{"compound": "gas-phase DEA channel TiCl(OH)3 + e⁻ → TiCl(OH)2⁻ + OH", "method": "ωB97M-V//ωB97X-D3(BJ)", "remark": "not checked against measurements; unsure, as CCSD(T) disagrees; a ground state's spin is unsure", "thermodynamic threshold energy at 0 K [eV]": 3.60}
{"compound": "dissociative electron ionisation of an isolated VO(OH) molecule into V(OH)⁺, atomic oxygen and 2 outgoing electrons", "method": "ωB97M-V//ωB97X-D3(BJ)", "remark": "not checked against measurements; unsure, as CCSD(T) disagrees", "thermodynamic threshold energy at 0 K [eV]": 13.05}
{"compound": "gas-phase dissociative ionization e⁻ + Mo(allyl)(CO) → Mo(allyl)⁺ + CO + 2 e⁻", "method": "CCSD(T)//ωB97X-D3(BJ)", "remark": "not checked against measurements; some of this molecule's thresholds have a large triples correction; a ground state's spin is unsure", "thermodynamic threshold energy at 0 K [eV]": 7.68}
{"compound": "gas-phase dissociative electron attachment e⁻ + AlH(OEt) → Al(OEt) + H⁻", "method": "PBE0-D3(BJ)//ωB97X-D3(BJ)", "remark": "not checked against measurements", "thermodynamic threshold energy at 0 K [eV]": 0.89}
{"compound": "formation of the GeCl(OH)⁺/Cl⁻ ion pair in electron collisions with free GeCl2(OH) molecules", "method": "r2SCAN-D4//ωB97X-D3(BJ)", "remark": "not checked against measurements", "thermodynamic threshold energy at 0 K [eV]": 8.29}
{"compound": "gas-phase negative ion formation via e⁻ + GeCl3(OH) → GeCl2(OH) + Cl⁻", "method": "r2SCAN-D4//ωB97X-D3(BJ)", "remark": "not checked against measurements", "thermodynamic threshold energy at 0 K [eV]": 0.21}
{"compound": "the gas-phase ion-pair formation e⁻ + InCl3(NH3) → InCl2(NH3)⁺ + Cl⁻ + e⁻", "method": "CCSD(T)//ωB97X-D3(BJ)", "remark": "not checked against measurements", "thermodynamic threshold energy at 0 K [eV]": 7.48}
{"compound": "dissociative electron ionisation of an isolated RuCl2(OH) molecule into RuCl(OH)⁺, atomic chlorine and 2 outgoing electrons", "method": "CCSD(T)//ωB97X-D3(BJ)", "remark": "not checked against measurements; a ground state's spin is unsure", "thermodynamic threshold energy at 0 K [eV]": 11.81}
{"compound": "gas-phase reaction e + WSCl3 → WSCl2 + Cl⁺ + 2e", "method": "r2SCAN-D4//ωB97X-D3(BJ)", "remark": "not checked against measurements; a ground state's spin is unsure", "thermodynamic threshold energy at 0 K [eV]": 16.98}
{"compound": "gas-phase negative-ion formation process OsO + e⁻ → O + Os⁻", "method": "r2SCAN-D4//ωB97X-D3(BJ)", "remark": "not checked against measurements; a ground state's spin is unsure; lacks the spin-orbit correction", "thermodynamic threshold energy at 0 K [eV]": 4.47}
{"compound": "gas-phase negative ion formation via e⁻ + SeO3 → SeO2 + O⁻", "method": "PBE0-D3(BJ)//ωB97X-D3(BJ)", "remark": "not checked against measurements", "thermodynamic threshold energy at 0 K [eV]": 0.69}
{"compound": "the gas-phase ion-pair formation e⁻ + SO(OH)2 → S(OH)2⁺ + O⁻ + e⁻", "system": "parent molecule: sulfurous acid", "method": "B2GP-PLYP-D3(BJ)//ωB97X-D3(BJ)", "remark": "not checked against measurements", "thermodynamic threshold energy at 0 K [eV]": 12.24}
{"compound": "gas-phase ion-pair formation e⁻ + InMe2(NHtBu) → InMe(NHtBu)⁺ + CH3⁻ + e⁻", "method": "PBE0-D3(BJ)//ωB97X-D3(BJ)", "remark": "not checked against measurements", "thermodynamic threshold energy at 0 K [eV]": 8.52}
{"compound": "gas-phase dissociative electron attachment e⁻ + AlCpCl2 → AlCl2 + Cp⁻", "method": "CCSD(T)//ωB97X-D3(BJ)", "remark": "not checked against measurements", "thermodynamic threshold energy at 0 K [eV]": 1.62}
{"compound": "gas-phase reaction e + GeCl4 → GeCl3 + Cl⁺ + 2e", "method": "r2SCAN-D4//ωB97X-D3(BJ)", "remark": "not checked against measurements", "thermodynamic threshold energy at 0 K [eV]": 16.71}
{"compound": "gas-phase dissociative ionization e⁻ + SiMe2(SH) → SiMe2 + SH⁺ + 2 e⁻", "method": "PBE0-D3(BJ)//ωB97X-D3(BJ)", "remark": "not checked against measurements", "thermodynamic threshold energy at 0 K [eV]": 13.41}